{"formula": "BP (110)/Yb interface", "xc": "r²SCAN with HSE06 band edges", "remark": "this method failed a lab check: a barrier's change between two contacts on one III–V crystal; this method failed a lab check: a barrier's change between two nitrides or other such compounds on Si or Ge", "electron barrier [eV]": 1.28, "hole barrier [eV]": 0.671}
{"formula": "Ni (001)/SrSnO₃ (001)", "xc": "r²SCAN+rVV10 with HSE06 band edges", "electron barrier [eV]": 0.428}
{"formula": "fluorite-type NiSi₂ (110) deposited on triclinic In₄Sn₃O₁₂ (100)", "xc": "r²SCAN+rVV10 with HSE06 band edges", "remark": "this method failed a lab check: a barrier's change between two metals on one substrate", "electron barrier [eV]": -0.564, "hole barrier [eV]": 3.34}
{"formula": "fcc Pt (111) deposited on rhombohedral AlF₃ (0001)", "xc": "r²SCAN+rVV10 with HSE06 band edges", "remark": "this method failed a lab check: a barrier's change between two metals on one substrate", "electron barrier [eV]": 4.41, "hole barrier [eV]": 6.34}
{"formula": "GaP (001)/TaC interface", "xc": "r²SCAN with HSE06 band edges", "remark": "this method failed a lab check: a barrier's change between two contacts on one III–V crystal; this method failed a lab check: a barrier's change between two nitrides or other such compounds on Si or Ge", "electron barrier [eV]": 1.00, "hole barrier [eV]": 1.23}
{"formula": "hexagonal Hf₅Ge₃ (101̄0) deposited on rhombohedral MoS₂ (0001)", "xc": "r²SCAN+rVV10 with HSE06 band edges", "remark": "this method failed a lab check: a barrier's change between two metals on one substrate", "electron barrier [eV]": 0.569, "hole barrier [eV]": 0.842}
{"formula": "NbS₂/1L-SnSe junction", "xc": "r²SCAN+rVV10 with HSE06 band edges", "remark": "this method failed a lab check: a barrier's change between two contacts, against spectra", "electron barrier [eV]": 1.54, "hole barrier [eV]": 0.00588}
{"formula": "P63/mmc TaS2(0001) on Fm-3m K2Te(111)", "xc": "r²SCAN+rVV10 with HSE06 band edges", "remark": "this method failed a lab check: a barrier's change between two metals on one substrate", "electron barrier [eV]": 2.53, "hole barrier [eV]": 0.248}
{"formula": "I4/mcm TiSb2(112) on P63mc AlN(0001)A, fit 3", "xc": "r²SCAN+rVV10 with HSE06 band edges", "remark": "this method failed a lab check: a barrier's change between two metals on one substrate", "electron barrier [eV]": 1.77, "hole barrier [eV]": 3.87}
{"formula": "bcc Mo (111) deposited on cubic ZnS (111)B, coincidence cell 3", "xc": "r²SCAN+rVV10 with HSE06 band edges", "remark": "this method failed a lab check: a barrier's change between two metals on one substrate", "electron barrier [eV]": 1.42, "hole barrier [eV]": 1.99}
{"formula": "a-Si₀.₈La₀.₂O₁.₃₈N₀.₃₅/4H-SiC", "xc": "r²SCAN with hybrid band edges", "remark": "a learned potential made the glass; this method failed a lab check: barrier for electrons", "electron barrier [eV]": 2.15}
{"formula": "fcc Rh (111) deposited on monoclinic GaTe (201̄)", "xc": "r²SCAN+rVV10 with HSE06 band edges", "remark": "this method failed a lab check: a barrier's change between two metals on one substrate", "electron barrier [eV]": 0.871, "hole barrier [eV]": 0.779}
{"formula": "Al (111)/1L-SnS₂ junction", "xc": "r²SCAN+rVV10 with HSE06 band edges", "remark": "the sheet didn't stay whole; this method failed a lab check: a barrier's change between two contacts, against spectra", "electron barrier [eV]": 0.962, "hole barrier [eV]": 1.50}
{"formula": "Ga₂AsSb (001)/Pd interface", "xc": "r²SCAN with HSE06 band edges", "remark": "this method failed a lab check: a barrier's change between two contacts on one III–V crystal; this method failed a lab check: a barrier's change between two nitrides or other such compounds on Si or Ge", "electron barrier [eV]": 0.218, "hole barrier [eV]": 0.194}
{"formula": "fcc Ni (110) deposited on zinc-blende AlSb (110)", "xc": "r²SCAN+rVV10 with HSE06 band edges", "remark": "this method failed a lab check: a barrier's change between two metals on one substrate", "electron barrier [eV]": 1.00, "hole barrier [eV]": 0.554}
{"formula": "fcc Pt (100) deposited on tetragonal SnF₄ (001)", "xc": "r²SCAN+rVV10 with HSE06 band edges", "remark": "this method failed a lab check: a barrier's change between two metals on one substrate", "electron barrier [eV]": 0.0951, "hole barrier [eV]": 5.45}
{"formula": "cubic YMg (110) deposited on cubic GaN (110)", "xc": "r²SCAN+rVV10 with HSE06 band edges", "remark": "this method failed a lab check: a barrier's change between two metals on one substrate", "electron barrier [eV]": 0.957, "hole barrier [eV]": 2.05}
{"formula": "Ti (0001)/1L-ZrS₃ junction", "xc": "r²SCAN+rVV10 with HSE06 band edges", "remark": "the sheet didn't stay whole; this method failed a lab check: a barrier's change between two contacts, against spectra", "electron barrier [eV]": -0.0675, "hole barrier [eV]": 2.09}
{"formula": "hexagonal LaGa₂ (101̄2) deposited on monoclinic B₄C (010)", "xc": "r²SCAN+rVV10 with HSE06 band edges", "remark": "this method failed a lab check: a barrier's change between two metals on one substrate", "electron barrier [eV]": 1.84, "hole barrier [eV]": 1.94}
{"formula": "orthorhombic LaRh (010) deposited on cubic NaCl (100), coincidence cell 2", "xc": "r²SCAN+rVV10 with HSE06 band edges", "remark": "this method failed a lab check: a barrier's change between two metals on one substrate", "electron barrier [eV]": 1.05, "hole barrier [eV]": 5.64}
{"formula": "InAlP₂ (001)/TaSi₂ interface", "xc": "r²SCAN with HSE06 band edges", "remark": "this method failed a lab check: a barrier's change between two contacts on one III–V crystal; this method failed a lab check: a barrier's change between two nitrides or other such compounds on Si or Ge", "electron barrier [eV]": 1.12, "hole barrier [eV]": 1.11}
{"formula": "trigonal SiTe₂ (101̄0) deposited on rock-salt LiH (100)", "xc": "r²SCAN+rVV10 with HSE06 band edges", "remark": "this method failed a lab check: a barrier's change between two metals on one substrate", "electron barrier [eV]": 2.98, "hole barrier [eV]": 0.982}
{"formula": "Pm-3m FeCo(110) on Pm-3m KTaO3(110)", "xc": "r²SCAN+rVV10 with HSE06 band edges", "remark": "this method failed a lab check: a barrier's change between two metals on one substrate", "electron barrier [eV]": -0.194, "hole barrier [eV]": 3.62}
{"formula": "Fm-3m Pt(110) on I-42d MgGeP2(110)", "xc": "r²SCAN+rVV10 with HSE06 band edges", "remark": "this method failed a lab check: a barrier's change between two metals on one substrate", "electron barrier [eV]": 0.917, "hole barrier [eV]": 1.17}